Simulation summary

C11H17Cl3O4 in #4 | r²SCAN+rVV10 | formation energy -0.37 eV/atom
LiAgPuF6 in #163 | r²SCAN+U | formation energy -3.06 eV/atom
Ba3ZnMo2O9 in #5 | r²SCAN+U | formation energy -2.58 eV/atom
Y2InTe4 in #227 | r²SCAN+rVV10 | formation energy -1.25 eV/atom
Sc3Hf in Pmm2 | DFT (r2SCAN) | formation energy 0.04 eV/atom
K2AsOF5 in #107 | DFT (r2SCAN) | formation energy -2.54 eV/atom
Rb2AgCeBr6 in #14 | r²SCAN+U | formation energy -1.81 eV/atom
LaRhGe in P21/c | DFT (r2SCAN) | formation energy -0.98 eV/atom
Cr2RhIr in #139 | DFT (r2SCAN) | formation energy -0.20 eV/atom
KFe(SeO4)2 in C2/m | r²SCAN+U | formation energy -1.24 eV/atom
Cs2ThSe3 in #12 | r²SCAN+rVV10 | formation energy -1.82 eV/atom
La2PdPt3Zn4 in P-4m2 | DFT (r2SCAN) | formation energy -0.85 eV/atom